WC predicts that Co₂Pt₃Cu (space group P4/mmm) has a density of states N(E) averaged over approximately EF ± 0.4 eV of 1.000 states/eV per atom, a spin polarization near the Fermi level of -46.29 % and a maximum local spin moment of 1.956 μB.

r2SCAN gives Zr2TiSn (space group P4/mmm) a V/N of 21 Å3/atom.

r2SCAN+SOC gives Rh₂AgIn (space group P4/mmm) a V/N of 16 Å3/atom.

MACE-MPA-0 (machine-learned potential) gives CsY₂TlTe₄ (space group P6̄m2) a bulk modulus of 27 GPa.